Calculated properties

We ran HSE06 hybrid DFT on a neutral Bi-on-Te antisite defect (BiTe) in monoclinic Bi2GeTeY4 (space group P2/m, no. 10) (32-atom cell, from the pure elements) (remark: doubtful: it includes the strain energy of another functional's geometry) and found that its formation energy is 1.43 eV.

We ran r2SCAN+SOC on monoclinic S5Sc5Se (space group C2/m, no. 12) and found that its density of states within about 0.4 eV of the Fermi level is 0.378 states/eV per atom.